Computed values

Formula	Symmetry	System	Theory	Vacuum work function [eV]
Zr2MoCu	-	(110) film, about 7 Å thick	DFT (r2SCAN)	4.2
TaSn2S6	C2/m, No. 12	two-dimensional crystal, 1L nanosheet	DFT (r2SCAN)	5.5